First-principles data

1. amorphous HfO2 with 6.7 OH per nm², HfI4 adsorbed on a full inhibitor layer of butanethiol (bound by BuSH + OH* → C4H9S* + H2O; 3.3 per nm²), 1.19 nm² cell: optB88-vdW//r2SCAN+rVV10 (remark: not checked against measurements; includes a rearrangement of the surface; one patch of a glass that a learned potential made) adsorption energy for molecular (undissociated) adsorption, negative if favourable -1.25 eV
2. Pt (111), bare, tetrakis(ethylmethylamido)hafnium adsorbed, 1.07 nm² cell: r2SCAN+rVV10 (remark: crowded by its periodic images; its electronic state is in doubt) adsorption energy for molecular (undissociated) adsorption, negative if favourable -4.21 eV
3. a-Si3N4 with 4.3 NH2/nm² and 4.3 NH/nm², tris(acetylacetonato)ruthenium adsorbed on a full inhibitor layer of acetic acid (bound by AcOH + NH2* → C2H3O2* + NH3; 4.3 per nm²), less one molecule per cell,, 1.16 nm² cell: r2SCAN+rVV10 (remark: not checked against measurements; one patch of a glass that a learned potential made; the slab has a lower form) adsorption energy for molecular (undissociated) adsorption, negative if favourable -1.18 eV
4. bare C54-phase TiSi2(001), tetrakis(dimethylamido)hafnium adsorbed on a full inhibitor layer of 3-hexyne (bound by hexyne → C6H9* + H*; 2.6 per nm²), less one molecule per cell,, 1.57 nm² cell: rev-vdW-DF2//r2SCAN+rVV10 (remark: not checked against measurements; the slab has a lower form) adsorption energy for molecular (undissociated) adsorption, negative if favourable -1.64 eV
5. amorphous SiO2 with 4.1 OH per nm², diethylzinc adsorbed on a full inhibitor layer of (dimethylamino)trimethylsilane (bound by SiMe3(NMe2) + H* → SiC3H9* + C2H7N; 2.8 per nm²), 1.45 nm² cell: HSE06-D3(BJ)//r2SCAN+rVV10 (remark: not checked against measurements; one patch of a glass that a learned potential made; the slab has a lower form) adsorption energy for molecular (undissociated) adsorption, negative if favourable -0.59 eV
6. Cu2O(100) with 5.6×10¹⁴ cm⁻² bridging OH (copper native oxide model), tetraisopropoxohafnium adsorbed, 1.43 nm² cell: optB88-vdW//r2SCAN+rVV10 (remark: not checked against measurements; crowded by its periodic images; includes a rearrangement of the surface) adsorption energy for molecular (undissociated) adsorption, negative if favourable -1.81 eV
7. amorphous Al2O3 with 7.2 OH per nm², MoO2Cl2 adsorbed on a full inhibitor layer of tris(dimethylamino)(methyl)silane (bound by SiMe(NMe2)3 + H* → SiC5H15N2* + C2H7N; 1.8 per nm²), less one molecule per cell,, 1.11 nm² cell: optB88-vdW//r2SCAN+rVV10 (remark: not checked against measurements; one patch of a glass that a learned potential made; the slab has a lower form) adsorption energy for molecular (undissociated) adsorption, negative if favourable -1.48 eV
8. W (110), bare, tetrakis(dimethylamido)molybdenum adsorbed on a full inhibitor layer of (dimethylamino)trimethylsilane (bound by SiMe3(NMe2) → SiC5H14N* + ½ H2; 2.0 per nm²), 1.48 nm² cell: r2SCAN+rVV10 (remark: not checked against measurements) adsorption energy for molecular (undissociated) adsorption, negative if favourable -0.59 eV